Computed values

When the BaAuAl2Ge(100) surface in I4mm (t_film = 13.3 Å) is calculated with hybrid DFT (HSE06), the vacuum work function is 3.43 eV. When a (110)-oriented film of Co2ZnSi (~11 Å thick, indexed on the ordered crystal's axes) is calculated with r2SCAN-L, the vacuum work function is 4.79 eV. We ran DFT-PBEsol on the Mn2AlO6(10-10) surface in P-31m (t_film = 16.3 Å) and found that its vacuum work function is 6.04 eV. We ran DFT (r2SCAN) on the ordered Sc0.25In0.5Al0.25N(100) surface in I-4 (t_film = 7.2 Å) and found that its vacuum work function is 5.54 eV. We ran r2SCAN+SOC on the Ti5Sb(010) surface in Cmmm (t_film = 6.5 Å) and found that its vacuum work function is 4.56 eV. When a (010)-oriented film of ScHf5C6 (~10 Å thick ({110} of the parent cubic lattice), outermost Hf replaced by Ta) is calculated with SCAN+rVV10, the vacuum work function is 4.58 eV. When the (001) surface of Au8In2Ge in Immm (17.7 Å film) is calculated with DFT-PBEsol, the vacuum work function is 4.65 eV. When the Rh8Cu(110) surface in I4/mmm (t_film = 16.9 Å) is calculated with BEEF-vdW, the vacuum work function is 5.33 eV. We ran DFT (r2SCAN) on the (110) surface of MgRuRhSi in F-43m (8.4 Å film) and found that its vacuum work function is 4.29 eV. We ran DFT (r2SCAN) on the Ru4Ir4Ni(100) surface in I4/mmm (t_film = 8.0 Å) and found that its vacuum work function is 4.59 eV. We ran DFT-PBEsol on the ordered LaCuGe0.5Sn0.5(11-20) surface in P-6m2 (t_film = 8.8 Å) and found that its vacuum work function is 3.63 eV. We ran hybrid DFT (HSE06) on the In6GaSn2(100) surface in C2/m (t_film = 12.4 Å) and found that its vacuum work function is 4.09 eV.